First-principles data

Crystal, Case, Theory, Remark, ¹⁷O quadrupole coupling constant (C_Q) [MHz]
non-crystalline InGaZnO4 formed by cooling at 270 kelvin per picosecond, "O atom (bonded to 4 Zn; 2.61 Å from the defect) at an O vacancy holding one H (charge -1; as H on metal; the missing O was bonded to 2 In and 1 Ga; nearest metals Zn at 1.7 Å, In at 2.0 Å, In at 2.5 Å, Zn at 3.0 Å and Ga at 3.5 Å)", HSE06 on r²SCAN geometries, "such values missed their lab check; a learned potential made the glass; it may ionize in a larger cell; metals trap two of the electrons, and in HSE06 such forms are almost never as stable as charge +1", -2.71